Simulation summary

Calculations on Rh$_2$PdSn (I4/mmm) with PET-MAD-S 1.6 (machine-learned potential) yield a modulus of rigidity (Hill average) of 56.54 GPa, an aggregate Young's modulus Y (VRH) of 153.0 GPa, an elastic tensor component C$_{11}$ of 230.8 GPa, an elastic tensor component C$_{12}$ of 122.3 GPa, an elastic tensor component C$_{13}$ of 163.6 GPa and an elastic tensor component C$_{33}$ of 208.1 GPa.